a free-standing (010) film of 12 cation layers cut from θ (C2/m) Al2O3, indexed on a 11.8 × 2.9 × 5.6 Å cell, bare
functional: r2SCAN+rVV10
remark: not checked against measurements
tensile surface stress along the 5.61 Å in-plane lattice vector (compression negative): -0.40 N/m
surface stress component perpendicular to the 5.61 Å axis (positive in tension): 3.41 N/m
magnitude of the surface stress fxy (x along the 5.61 Å cell edge): 0.56 N/m